Q: What does r2SCAN+rVV10 give for a film of tetragonal BiOI (001) on cubic BP (100)?
A: The work of separation is 0.212 J/m².

Task: estimate the r2SCAN+rVV10 result for P6/mmm ZrB2(10-11) on P63/mmc BaAgP(0001) (remark: this method failed a lab check: work of separation).
Answer: work of separation 0.849 J/m²